Simulation summary

[G0W0 with spin-orbit coupling] LaAuO3 (Pbcm): theoretical band gap = 3.61 eV
[DFT-HSE06] Ba3Te2O9 (P63/mmc): theoretical band gap = 4.53 eV
[DFT-HSE06] In10SnS14 (Pm): theoretical band gap = 1.67 eV
[G0W0 with spin-orbit coupling] Ca5Ga2As6 (Pbam): theoretical band gap = 0.94 eV
[DFT-r2SCAN] Ti4GeN2 (Cmcm): theoretical band gap = 0.00 eV
[DFT-HSE06] Hg4ZnSe5 (R3m) (remark: without spin-orbit coupling): theoretical band gap = 0.11 eV
[r2SCAN+U] FeSb3(PO4)6 (R3): theoretical band gap = 3.40 eV
[DFT-HSE06] Bi2ScS4Br (P21/m): theoretical band gap = 2.57 eV
[DFT-HSE06] kieserite-type CoSeO4·H2O: theoretical band gap = 4.31 eV
[r2SCANh] SrSc2Te4 (Pnma): theoretical band gap = 1.24 eV
[DFT-HSE06] Zn5Te4S (I-4): theoretical band gap = 2.31 eV
[DFT-HSE06] La3BiO6 (Cmcm): theoretical band gap = 4.49 eV